* Eu3InO (Pm-3m, #221): r2SCAN+rVV10 d ln M/d ln V 0.09, hydrostatic bulk modulus 52.3 GPa
* Ca5Ga2Ge (I4/mcm, #140): DFT (r2SCAN) d ln M/d ln V -1.58, hydrostatic bulk modulus 35.2 GPa
* W2FeIr9 (P4/mmm, #123): DFT (r2SCAN) d ln M/d ln V 0.38, hydrostatic bulk modulus 344 GPa
* V5Se8 (C2/m, #12): DFT (r2SCAN) d ln M/d ln V 0.36, hydrostatic bulk modulus 62.6 GPa